Computed values

When the (10-10) facet of BaRhPt2Ga4 [R-3m, rhombohedral] (6.1 Å film) is calculated with HISS, the near-Fermi-level density of states (DOS, window half-width ≈ 0.2 eV) is 0.366 states/eV per atom.